Within RPBE, the hcp Ru(0001) / N-terminated NaCl-structure TiN(111) / hcp Ru(0001) heterostructure, the TiN being 11 atomic planes thick (films in order from the bottom, supercell of 9/7/9 surface cells, strained ≤ 1.6% to match, close-packed rows of each film at 19° then 19° to those of the film below) (remark: the same calculation in r2SCAN missed its lab check; an idealized interface) is found to have a work of adhesion (between the TiN and the upper Ru) of 1.82 J/m².

the fcc Ir(111) / D513 Ni2Al3(11-20) junction (written bottom/top, 11:2 surface unit cells matched, mismatch strain up to 2.6%, each crystal twisted by 2° from the previous one (close-packed rows)) was studied in RPBE (remark: the same calculation in r2SCAN missed its lab check; an idealized interface), where its work of adhesion (between the lower Ir and the upper Ni2Al3) equals 3.55 J/m².

the Cu(111) (A1)/NiAl(110) (CsCl prototype) heterojunction (written bottom/top, 20:9 surface unit cells matched, mismatch strain up to 2%, each crystal twisted by 14° from the previous one (close-packed rows)) was studied in RPBE (remark: the same calculation in r2SCAN missed its lab check; an idealized interface), where its work of adhesion (between the lower Cu and the upper NiAl) equals 2.12 J/m².

Within RPBE, an hcp Ti(0001) interlayer of 7 atomic planes between fcc Rh(111) leads (lowest layer named first, shared in-plane supercell holding 16:13:16 surface cells, peak strain 1%, angle between close-packed rows across the lower interface 14°, across the upper 14°, metal on the two sides in twinned orientations) (remark: the same calculation in r2SCAN missed its lab check; an idealized interface) is found to have a work of adhesion (between the Ti and the upper Rh) of 4.70 J/m².

the fcc Cu(111) / 7 atomic planes of Ti-terminated rock-salt TiN(111) / fcc Cu(111) junction (listed from the bottom up, matched at 13:9:13 surface cells, strained by up to 1%, each crystal's close-packed rows turned from the last one's by 14° then 14°, the two leads aligned) was studied in RPBE (remark: the same calculation in r2SCAN missed its lab check; an idealized interface), where its work of adhesion (between the TiN and the upper Cu) equals 3.01 J/m².

the bcc W(110) / 4 atomic planes of bcc Ta(110) / hcp Ru(0001) junction (films in order from the bottom, supercell of 5/5/6 surface cells, strained ≤ 2.7% to match, close-packed rows of each film at 0° then 19° to those of the film below) was studied in RPBE (remark: the same calculation in r2SCAN missed its lab check; an idealized interface), where its work of adhesion (between the lower W and the Ta) equals 5.68 J/m² and its work of adhesion (between the Ta and the upper Ru) equals 4.39 J/m².

Within PBEsol, the L12 Al3Sc(111) / 7 atomic planes of Ta-terminated rock-salt TaN(111) / L12 Al3Sc(111) junction (listed from the bottom up, matched at 4:13:4 surface cells, strained by up to 2.1%, each crystal's close-packed rows turned from the last one's by 14° then 14°, the two leads twinned) (remark: the same calculation in r2SCAN missed its lab check; an idealized interface) is found to have a work of adhesion (between the TaN and the upper Al3Sc) of 3.72 J/m².

Within RPBE, the MoSi2/TiN/MoSi2 heterostructure with C11b (110) leads and a rocksalt (111) spacer that is N-terminated and 11 atomic planes thick (films in order from the bottom, supercell of 3/7/3 surface cells, strained ≤ 0.8% to match, close-packed rows of each film at 19° then 19° to those of the film below) (remark: the same calculation in r2SCAN missed its lab check; an idealized interface) is found to have a work of adhesion (between the TiN and the upper MoSi2) of 1.85 J/m².

Within r2SCAN, the hcp Ti(0001) / Si-terminated fluorite CoSi2(111) junction (written bottom/top, 12:7 surface unit cells matched, mismatch strain up to 1.1%, each crystal twisted by 11° from the previous one (close-packed rows)) (remark: this method missed its lab check; an idealized interface) is found to have a work of adhesion (between the lower Ti and the upper CoSi2) of 3.83 J/m².

Within r2SCAN, the N-terminated rock-salt TiN(111) / bcc Mo(110) junction (listed bottom to top, 9:10 surface-cell match, strain ≤ 0.7%, close-packed rows parallel) (remark: this method missed its lab check; an idealized interface) is found to have a work of adhesion (between the lower TiN and the upper Mo) of 4.62 J/m².

the fcc Cu(111) / 7 atomic planes of N-terminated rock-salt TiN(111) / hcp Ru(0001) junction (listed from the bottom up, matched at 13:9:12 surface cells, strained by up to 2.5%, each crystal's close-packed rows turned from the last one's by 14° then 30°) was studied in PBEsol (remark: the same calculation in r2SCAN missed its lab check; an idealized interface), where its work of adhesion (between the lower Cu and the TiN) equals 2.18 J/m² and its work of adhesion (between the TiN and the upper Ru) equals 3.34 J/m².

the fcc copper (111) junction with a 4-atomic-plane rock-salt ZrN(001) liner (bottom to top, 15:8:15 surface-cell matching, strain up to 1.7%, close-packed rows parallel, leads aligned) was studied in PBEsol (remark: the same calculation in r2SCAN missed its lab check; an idealized interface), where its work of adhesion (between the ZrN and the upper Cu) equals 1.65 J/m².

the fcc Ir(111) / 4 atomic planes of CsCl-type NiAl(110) / fcc Ir(111) junction (listed from the bottom up, matched at 13:7:13 surface cells, strained by up to 1.8%, close-packed rows parallel, the two leads twinned) was studied in PBEsol (remark: the same calculation in r2SCAN missed its lab check; an idealized interface), where its work of adhesion (between the NiAl and the upper Ir) equals 4.47 J/m².

the MoSi2/TaN/MoSi2 heterostructure with C11b (110) leads and a rocksalt (111) spacer that is Ta-terminated and 11 atomic planes thick (films in order from the bottom, supercell of 3/7/3 surface cells, strained ≤ 3.3% to match, close-packed rows of each film at 19° then 19° to those of the film below) was studied in r2SCAN (remark: this method missed its lab check; an idealized interface; a lower structure may exist), where its work of adhesion (between the TaN and the upper MoSi2) equals 4.73 J/m².

the fcc Au(111) / bcc W(110) junction (listed from the bottom up, matched at 14:15 surface cells, strained by up to 1.3%, close-packed rows parallel) was studied in PBEsol (remark: the same calculation in r2SCAN missed its lab check; an idealized interface), where its work of adhesion (between the lower Au and the upper W) equals 3.52 J/m².

Within RPBE+D4, Cu(111) under a methylated silica monolayer that faces it with 2 methyl groups and 2 hydroxyl groups per Si8O12 cell (a proxy for a low-k dielectric) (remark: not checked against measurements; an idealized interface; its dispersion energy is unsure) is found to have a work of adhesion of 0.273 J/m².

the C40 TaSi2(0001) / 4 atomic planes of hcp Ru(0001) / C40 TaSi2(0001) junction (layers bottom-up, 1:3:1 surface cells, max. strain 1.3%, close-packed directions parallel) was studied in PBEsol (remark: the same calculation in r2SCAN missed its lab check; an idealized interface; a lower structure may exist), where its work of adhesion (between the Ru and the upper TaSi2) equals 5.44 J/m².

the Ta-terminated rock-salt TaN(111) / bcc W(110) junction (written bottom/top, 5:6 surface unit cells matched, mismatch strain up to 1%, each crystal twisted by 19° from the previous one (close-packed rows)) was studied in RPBE (remark: the same calculation in r2SCAN missed its lab check; an idealized interface), where its work of adhesion (between the lower TaN and the upper W) equals 4.86 J/m².

Within r2SCAN, the Ru(0001) (A3)/Al(111) (A1) heterojunction (from bottom to top, strain no more than 2.2%, close-packed rows aligned) (remark: this method missed its lab check; an idealized interface) is found to have a work of adhesion (between the lower Ru and the upper Al) of 4.86 J/m².

the coincidence interface of tetragonal MoSi2(110) with bcc Ta(110) (matched at 3:7 surface cells, rotated by 24.7°, Ta strained by 1.4% and -3.1%) was studied in r2SCAN (remark: this method missed its lab check; an idealized interface), where its work of adhesion equals 4.39 J/m².

the bcc Mo(110) / CsCl-type IrAl(110) junction (listed from the bottom up, matched at 4:2 surface cells, strained by up to 2.6%, close-packed rows parallel) was studied in r2SCAN (remark: this method missed its lab check; an idealized interface), where its work of adhesion (between the lower Mo and the upper IrAl) equals 4.88 J/m².

Within PBEsol, the fcc Al(111) / 4 atomic planes of bcc Ta(110) / fcc Al(111) junction (listed from the bottom up, matched at 6:5:6 surface cells, strained by up to 3.1%, each crystal's close-packed rows turned from the last one's by 19° then 19°, the two leads twinned) (remark: the same calculation in r2SCAN missed its lab check; an idealized interface) is found to have a work of adhesion (between the Ta and the upper Al) of 3.51 J/m².

the fcc Cu(111) / hcp Ru(0001) junction (listed from the bottom up, matched at 13:12 surface cells, strained by up to 1.4%, each crystal's close-packed rows turned from the last one's by 16°) was studied in RPBE (remark: the same calculation in r2SCAN missed its lab check; an idealized interface), where its work of adhesion (between the lower Cu and the upper Ru) equals 2.57 J/m².

Within PBEsol, the fcc Ir(111) / 11 atomic planes of Ta-terminated rock-salt TaN(111) / fcc Ir(111) junction (listed from the bottom up, matched at 4:3:4 surface cells, strained by up to 0.7%, each crystal's close-packed rows turned from the last one's by 30° then 30°, the two leads twinned) (remark: the same calculation in r2SCAN missed its lab check; an idealized interface) is found to have a work of adhesion (between the TaN and the upper Ir) of 6.32 J/m².

the bcc Mo(110) / Si-terminated fluorite CoSi2(111) junction (written bottom/top, 15:8 surface unit cells matched, mismatch strain up to 2.4%, each crystal twisted by 5° from the previous one (close-packed rows)) was studied in RPBE (remark: the same calculation in r2SCAN missed its lab check; an idealized interface; a layer is distorted or partly rebuilt), where its work of adhesion (between the lower Mo and the upper CoSi2) equals 3.07 J/m².

Within RPBE, the fcc Rh(111) / D022 Al3Nb(112) junction (written bottom/top, 13:3 surface unit cells matched, mismatch strain up to 2.4%, each crystal twisted by 21° from the previous one (close-packed rows)) (remark: the same calculation in r2SCAN missed its lab check; an idealized interface) is found to have a work of adhesion (between the lower Rh and the upper Al3Nb) of 3.56 J/m².

Within r2SCAN, the fcc Rh(111) / 7 atomic planes of Ta-terminated rock-salt TaN(111) / fcc Rh(111) junction (listed from the bottom up, matched at 4:3:4 surface cells, strained by up to 0.1%, each crystal's close-packed rows turned from the last one's by 30° then 30°, the two leads aligned) (remark: this method missed its lab check; an idealized interface; it has moments that may be an artifact) is found to have a work of adhesion (between the TaN and the upper Rh) of 5.95 J/m².

Within PBEsol, the Cu/TaN/Cu sandwich with fcc (111) metal and a 15-plane, Ta-terminated B1 TaN(111) interlayer (lowest layer named first, shared in-plane supercell holding 13:9:13 surface cells, peak strain 1.5%, angle between close-packed rows across the lower interface 14°, across the upper 14°, metal on the two sides in twinned orientations) (remark: the same calculation in r2SCAN missed its lab check; an idealized interface) is found to have a work of adhesion (between the TaN and the upper Cu) of 4.31 J/m².

Within r2SCAN, the coherent interface of C54 TiSi2(001) with O-terminated α-quartz SiO2(0001) (matched at 1:1 surface cells, rotated by 0.1°, SiO2 strained by -2.9% and -3.4%, with a the shortest axis and c the longest) (remark: this method missed its lab check; an idealized interface; the partner is strained, as a thick film wouldn't be; the bare oxygen-rich face may have a lower form) is found to have a work of adhesion of 6.09 J/m² and a work of separation (each face keeping its interfacial atoms) of 6.42 J/m².

Within PBEsol, the fcc Cu(111) / 3 atomic planes of hcp Ti(0001) / 7 atomic planes of N-terminated rock-salt TiN(111) / fcc Cu(111) junction (listed from the bottom up, matched at 13:9:9:13 surface cells, strained by up to 2.1%, each crystal's close-packed rows turned from the last one's by 14° then 0° then 14°, the two leads aligned) (remark: the same calculation in r2SCAN missed its lab check; an idealized interface) is found to have a work of adhesion (between the lower Cu and the Ti) of 3.53 J/m², a work of adhesion (between the Ti and the TiN) of 8.42 J/m² and a work of adhesion (between the TiN and the upper Cu) of 2.18 J/m².

Ru(0001) under a methylated silica monolayer that faces it with 4 hydroxyl groups per Si8O12 cell (a proxy for a low-k dielectric) was studied in rev-vdW-DF2 (remark: not checked against measurements; an idealized interface), where its work of adhesion equals 0.274 J/m².

Within PBEsol, the bcc Mo(110) / bcc W(110) junction (the lowest in energy of 3 small samples, listed from the bottom up, strained by up to 0.3%, close-packed rows parallel, with about 25% of the atoms exchanged at random between the two interfacial planes) (remark: the same calculation in r2SCAN missed its lab check; the mixing is imposed, and needn't be stable) is found to have a work of adhesion (between the lower Mo and the upper W, including the energy of unmixing) of 6.75 J/m².